First-principles data

monoclinic ZrO2 [P21/c], Ga on Zr's site next to Ta on Zr's site, charge +1, spin 1/2, about C1 symmetry, nucleus: Ta with 7 O at 1.95 to 2.26 Å, part of the defect, 4.1 Å from the atom with the most spin / HSE06 (remark: transition-metal guests' couplings missed their lab check; a lower, rearranged state exists; the PAW potential made test molecules' isotropic parts too large; the isotropic part lacks core polarization; in a test radical the isotropic part was over 25% off the all-electron value) / tantalum-181 hyperfine A-tensor principal value closest to zero 0.45 MHz / principal ¹⁸¹Ta HFCC (second largest in magnitude) 0.59 MHz / tantalum-181 principal hyperfine parameter of greatest magnitude 1.29 MHz
polar orthorhombic hafnium oxide [Pca2₁, orthorhombic], lanthanum–tantalum complex (La_Hf–Ta_Hf), charge -1, spin 1/2, about C1 symmetry, nucleus: Ta with 7 O at 1.94 to 2.26 Å, part of the defect and with the most spin / HSE06 (remark: transition-metal guests' couplings missed their lab check; much of the isotropic part may be the PAW potential's error; the PAW potential made test molecules' isotropic parts too large; the electron may be partly the host's own; the orbital term is left out, and may be large; the isotropic part lacks core polarization; in a test radical the isotropic part was over 25% off the all-electron value) / tantalum-181 hyperfine A-tensor principal value closest to zero -285 MHz / principal ¹⁸¹Ta HFCC (second largest in magnitude) -462 MHz / tantalum-181 principal hyperfine parameter of greatest magnitude -557 MHz